Simulation summary

formula  space group  theory  result
Ba2Ir9Al9  Amm2  r2SCAN+rVV10  shear modulus 80 GPa; Young's modulus 206 GPa
Bi₆Nb₅Se₁₆  No. 8  r2SCAN+rVV10, with faces that a learned potential relaxed and DFT didn't  formation energy of a 5 nm particle, from slabs that a learned potential relaxed and DFT didn't -0.566 eV per atom